Computed values

| Compound | Space group | Method | E_form [eV atom⁻¹] |
|---|---|---|---|
| Mg2AuIn | P4/mmm | DFT-r2SCAN | -0.38 |